1. bare Cu(111), surface Cu atom (bonded to 9 Cu, and to I and Zr of the adsorbate; 0.1 Å above the adsorbate-free surface's top heavy atom; one of 2 alike) beside intact adsorbed ZrI4, coverage 1.14 per nm²: RPBE ΔSCF on r²SCAN+rVV10 geometries (remark: its lab check passed, but had no case like this) copper 2p3/2 electron binding energy below the Fermi level after calibration against a single experimental peak 932.75 eV, Cu 2p3/2 core-level shift with respect to the substrate line -0.06 eV